DFT results

OFR2 run on CdPb₂O₂I₂ in C2/m (remark: doubtful) finished: conduction-band effective mass = 0.45 m0
HSE06 run on Mo₇W₅ in P2/m finished: density of states within about 0.4 eV of the Fermi energy = 0.409 states/eV per atom
HSE06 run on TiHf₂S₆, neutral point defect V_Ti in a sheet, 36-site supercell (remark: doubtful) finished: M_tot per cell = 4 μ_B
r2SCAN run on V3B2 in P4/mbm, (100) surface, 11.4 Å film finished: work function φ = 4.09 eV
EAM (force field) run on Cu2Ag4Au2Al in Cm finished: Voigt–Reuss–Hill shear modulus = 38.02 GPa, Hill-averaged Young's modulus = 104.1 GPa, maximum zone-centre vibrational frequency of the computational cell = 249.4 1/cm, energy of mixing ΔE_mix (reference states: Ag₄Au₄Al and Cu₄Ag₄Al, both in space group Cm) = -23.74 meV per atom, ν_VRH = 0.369, longitudinal acoustic velocity (polycrystalline average) = 4.011 km s⁻¹
PET-OMat-S (machine-learned potential) run on Sr2Ca2Zn3 in R-3m finished: K0 = 20 GPa
PBEsol run on Al₂Ag₃Sc in P6₃/mmc, neutral point defect Al_Sc, 36-site supercell finished: density of states within about 0.4 eV of the Fermi energy = 0.425 states/eV per atom
MACE-MPA-0+D3(BJ) (machine-learned potential) run on TeAsI in P2₁/m finished: K0 = 27 GPa
PBEsol run on Li2UN2 in P-3m1, neutral U vacancy, 30-atom cell, from the pure elements finished: defect formation energy = 0.51 eV
PBEsol run on Ag₂Pd₃Pt, thin (001)-oriented layer, around 8 Å in thickness, indices relative to the ordered structure's axes, outermost Ag exchanged for Cd finished: density of states within about 0.2 eV of the Fermi energy = 0.907 states/eV per atom
WC run on ZnLi₂GeSe₄ in Pc, point defect Cd_Li (site 1 of 2), 1/8 substitution (remark: doubtful: it includes the strain energy of another functional's geometry) finished: substitutional energy = 1.87 eV
r2SCAN+rVV10 run on Nb₂CSe₂ in R3̄m, free-standing 2D crystal, 3-layer finished: density of states within about 0.2 eV of the Fermi energy = 0.231 states/eV per atom
BEEF-vdW run on RbReO4 in I41/a, (001) surface, 16.2 Å film finished: VBM depth below vacuum = 7.85 eV
PBEsol run on Al₃Ru₂Mg, thin (110)-oriented layer, around 9 Å in thickness, indices relative to the ordered structure's axes, outermost Al exchanged for Ga finished: work function φ = 4.41 eV
r2SCAN run on SnPd₂Ca in Pmmn, (010) slab, 10.2 Å thin film finished: density of states within about 0.2 eV of the Fermi energy = 0.431 states/eV per atom
PET-OMat-S (machine-learned potential) run on Cu3AgSb4 in Cm finished: Voigt–Reuss–Hill shear modulus = 19.36 GPa, Hill-averaged Young's modulus = 53.26 GPa, maximum zone-centre vibrational frequency of the computational cell = 162.8 1/cm, ν_VRH = 0.376, longitudinal acoustic velocity (polycrystalline average) = 3.472 km s⁻¹, aggregate shear-wave velocity VS = 1.548 km s⁻¹
OFR2 run on MoP₂ in Cmc2₁, point defect Au_Mo, 1/12 substitution (remark: doubtful: it includes the strain energy of another functional's geometry) finished: substitutional energy = 3.83 eV
MS-B86bl run on RhYPO in P4/nmm, (100) slab, 3.9 Å thin film (remark: doubtful) finished: density of states within about 0.2 eV of the Fermi energy = 0.863 states/eV per atom
HSE06 run on SnMgK₂Te₄ in I4̄2m, point defect Sr_K, 1/8 substitution finished: computed largest Eg near the Fermi energy = 1.444 eV, computed energy of the lowest unoccupied state relative to the highest occupied state = 0.000 eV
optB88-vdW run on BaB₆ in Pm3̄m, neutral point defect Bᵢ, supercell of 28 atoms, under boron-rich conditions (remark: doubtful: it includes the strain energy of another functional's geometry) finished: defect formation energy = 4.08 eV
r2SCAN run on ZnLiNaSe₂ in C2/m, (110) slab, 11.4 Å thin film finished: electron affinity (EA) = 2.84 eV
r2SCAN run on AlGaMgSe₂Te₂ in P1, point defect Sb_Se (site 1 of 2), 1/10 substitution finished: M_tot per cell = 1 μ_B, maximum atom-resolved spin moment = 0.340 μ_B
r2SCAN run on ZrY₄Si₃ in P3̄1m, point defect Hf_Zr, 1/4 substitution finished: unit-cell parameter a = 8.331 Å, cell parameter along the c axis = 6.223 Å, doped-site bond distance d_avg, averaged over the 8 nearest neighbours = 2.937 Å, relative change in volume per atom = -0.331 %
sX-LDA run on PtPS in P2₁3, (001) slab, 11.6 Å thin film (remark: doubtful: this k-mesh is coarse for a metal) finished: electron affinity (EA) = 5.50 eV
HSE06 run on CoPS in P21/c, (110) surface, 11.3 Å film finished: computed bandgap = 0.38 eV [experiment: bulk CoPS (pyrite-type derivative, tetragonal): band gap = 0.4 eV (298 K)]
rev-vdW-DF2 run on AlMo₂WN₄ in P3m1, (112̄0) slab, 4.4 Å thin film (remark: doubtful: it includes the strain energy of another functional's geometry) finished: E_surf = 1.69 J/m²
BEEF-vdW run on Si₈Se₃S in Cm (remark: doubtful: the gap is so narrow that the bands may be inverted) finished: hole conductivity effective mass (directional harmonic mean) = 0.328 m0
r2SCAN run on Zr3IrRh2Zn3 in P-62m finished: density of states within about 0.2 eV of the Fermi energy = 0.757 states/eV per atom
HSE06 run on Al₄GaP₂As₃ in Imm2 finished: unit-cell parameter a = 3.952 Å, unit-cell edge length b = 3.952 Å, cell parameter along the c axis = 27.93 Å, density = 3.536 g/cm³, average nearest-neighbor distance = 2.408 Å, minimum interatomic distance = 2.384 Å
HSE06 run on chalcopyrite CdGeP2 in I-42d, Na substituting for Cd, 1 in 10 finished: computed largest Eg near the Fermi energy = 1.665 eV, computed energy of the lowest unoccupied state relative to the highest occupied state = 0.000 eV [experiment: undoped CdGeP2 (I-42d): band gap = 1.8 eV (0 K)]
r2SCAN+rVV10 run on CoYb₃ in Pnma, (100) slab, 10.7 Å thin film (remark: doubtful: it includes the strain energy of another functional's geometry) finished: E_surf = 1.21 J/m²
r2SCAN run on Ba3YHf2O9 in P-3m1, neutral Ba vacancy (site 1 of 2), 30-atom cell finished: average outward displacement of the defect's nearest neighbors = 0.065 Å, greatest distance moved by any host atom = 0.131 Å